DFT results

Sn₂LaBi₃Pb₂O₁₂ (space group R3) by DFT (PBEsol) (remark: doubtful: the cell and its end members may not have kept one structure) -> formation energy referenced to the R3 phases of SnBi₂PbO₆ and SnLa₂PbO₆ -12.25 meV/atom
SnLaBiPbO₆ (space group R3) by PBEsol0 (remark: doubtful: it includes the strain energy of another functional's geometry) -> formation energy referenced to the R3 phases of SnBi₂PbO₆ and SnLa₂PbO₆ 19.74 meV/atom